RbNpIrO6 [Imma, no. 74] | r2SCAN meta-GGA | nearest-neighbour Ir–O distance: 1.86 Å | nearest-neighbour Np–O distance: 2.04 Å | nearest-neighbour Rb–O distance: 3.23 Å
Pd7Cu2 [C2/m] | r2SCAN meta-GGA | nearest-neighbour Pd–Cu distance: 2.64 Å | shortest Pd–Pd distance: 2.69 Å
MgCr2B6 [Immm, no. 71] | r2SCAN meta-GGA | shortest B–B distance: 1.72 Å | nearest-neighbour Cr–B distance: 2.10 Å | nearest-neighbour Mg–B distance: 2.79 Å
C6H21Cl3N2 [P21] | r2SCAN+rVV10 | nearest-neighbour H–N distance: 1.05 Å | nearest-neighbour C–H distance: 1.09 Å | nearest-neighbour H–Cl distance: 1.48 Å
Ni15Cu4Ge [P4/mmm] | r2SCAN meta-GGA | nearest-neighbour Ni–Cu distance: 2.47 Å | shortest Ni–Ni distance: 2.47 Å | nearest-neighbour Ni–Ge distance: 2.49 Å
Fe8Zn [I4/mmm, no. 139] | r2SCAN meta-GGA | shortest Fe–Fe distance: 2.45 Å | nearest-neighbour Fe–Zn distance: 2.51 Å
NaTl2YCl6 [P2_1/c, no. 14] | r2SCAN+rVV10 | nearest-neighbour Y–Cl distance: 2.63 Å | nearest-neighbour Na–Cl distance: 2.72 Å | nearest-neighbour Tl–Cl distance: 3.17 Å
Sr2ZnBiSb [P2_1/m, no. 11] | r2SCAN+rVV10 | nearest-neighbour Zn–Sb distance: 2.69 Å | nearest-neighbour Zn–Bi distance: 2.87 Å | nearest-neighbour Sr–Zn distance: 3.18 Å
C16H18N2S2 [P2_1/c, no. 14] | r2SCAN+rVV10 | nearest-neighbour C–H distance: 1.08 Å | nearest-neighbour C–N distance: 1.28 Å | shortest C–C distance: 1.37 Å | nearest-neighbour C–S distance: 1.71 Å
ScPuO5 [C2/c, no. 15] | r2SCAN meta-GGA | nearest-neighbour Pu–O distance: 1.87 Å | nearest-neighbour Sc–O distance: 2.05 Å
MgFeP [Pnma, no. 62] | r2SCAN meta-GGA | nearest-neighbour Fe–P distance: 2.39 Å | nearest-neighbour Mg–P distance: 2.62 Å
Pd8Sn2B [Immm] | r2SCAN meta-GGA | nearest-neighbour Pd–B distance: 2.09 Å | nearest-neighbour Pd–Sn distance: 2.78 Å
Zr2IrAl8 [P4/mmm, no. 123] | r2SCAN meta-GGA | nearest-neighbour Ir–Al distance: 2.49 Å | shortest Al–Al distance: 2.73 Å | nearest-neighbour Zr–Al distance: 2.90 Å
Y3Sc7Ni4 [C2/m, no. 12] | r2SCAN meta-GGA | nearest-neighbour Sc–Ni distance: 2.52 Å | nearest-neighbour Y–Ni distance: 3.00 Å
Ba2NiCu2 [R-3m, no. 166] | r2SCAN+rVV10 | nearest-neighbour Ni–Cu distance: 2.45 Å | nearest-neighbour Ba–Cu distance: 2.96 Å
HfTcSn [I4/mmm, no. 139] | r2SCAN meta-GGA | nearest-neighbour Hf–Tc distance: 2.75 Å | nearest-neighbour Tc–Sn distance: 2.80 Å
Ac3AuSiS7 [P63] | r2SCAN+rVV10 | nearest-neighbour Si–S distance: 2.11 Å | nearest-neighbour Au–S distance: 2.45 Å | nearest-neighbour Ac–S distance: 3.01 Å
Er5Tl3 [P6_3/mcm, no. 193] | r2SCAN meta-GGA | nearest-neighbour Er–Tl distance: 3.10 Å
Ca4Cu3Sb8 [P-4m2, no. 115] | r2SCAN+rVV10 | nearest-neighbour Cu–Sb distance: 2.51 Å | shortest Sb–Sb distance: 3.06 Å | nearest-neighbour Ca–Cu distance: 3.19 Å | nearest-neighbour Ca–Sb distance: 3.22 Å
tetragonal potassium copper trifluoride [I4/mcm, no. 140] | r2SCAN+U | nearest-neighbour Cu–F distance: 1.88 Å | nearest-neighbour K–F distance: 2.85 Å
Ti3Pd4As4 [Pm, no. 6] | r2SCAN meta-GGA | nearest-neighbour Pd–As distance: 2.43 Å | nearest-neighbour Ti–As distance: 2.54 Å
AgTi4Se8 [R-3m, no. 166] | r2SCAN meta-GGA | nearest-neighbour Ti–Se distance: 2.56 Å | nearest-neighbour Ag–Se distance: 2.82 Å
Os3Be17 [Im-3, no. 204] | r2SCAN meta-GGA | shortest Be–Be distance: 2.04 Å | nearest-neighbour Os–Be distance: 2.39 Å
Ce2Y2CI5 [C2/m, no. 12] | r2SCAN+rVV10 | nearest-neighbour Y–C distance: 2.42 Å | nearest-neighbour Ce–C distance: 2.65 Å | nearest-neighbour Y–I distance: 3.08 Å | nearest-neighbour Ce–I distance: 3.19 Å